DFT results

Formula	Symmetry	Case	Method	Result
TiVO4	-	(110) film, about 14 Å thick ({112} on the underlying tetragonal axes), with S for the outermost O	DFT (r2SCAN)	valence band maximum below the vacuum level 5.61 eV
Mg3Al2Se6	R3	-	DFT (r2SCAN)	lattice parameter a 7.148 Å; length of lattice vector c 19.69 Å
orthorhombic Ir12Cu12Al23Ga	Cmm2	-	DFT (r2SCAN)	lattice parameter a 8.055 Å; b lattice parameter 15.23 Å; length of lattice vector c 10.41 Å
hexagonal TiNi2Al	P63/mmc	-	mBEEF	near-Fermi-level density of states (DOS, window half-width ≈ 0.4 eV) 0.654 states/eV per atom